| Crystal | Case | Theory | Remark | Result |
|---|---|---|---|---|
| adsorbate-free Mo(110) | surface Mo atom (bonded to 10 Mo, and to F and W of the adsorbate; level with the adsorbate-free surface's top heavy atom; one of 2 alike) beside the adsorbed product of the step WF6 → WF5* + F*, θ = 0.89 nm⁻² | PBEsol ΔSCF on r2SCAN+rVV10 geometries | its lab check passed, but had no case like this; the product may have lower forms | Mo 3d5/2 BE (vs. EF, one-point calibration to experiment) 227.82 eV; XPS chemical shift of Mo 3d5/2 from the substrate component -0.08 eV |
| gaseous Ni(C2Me2)(CO)2 | name: (2-butyne)dicarbonylnickel | B2GP-PLYP-D3(BJ)//ωB97X-D3(BJ) | not checked against measurements; the double hybrid and the other functionals disagree | vertical IP 9.24 eV; AIE 8.76 eV |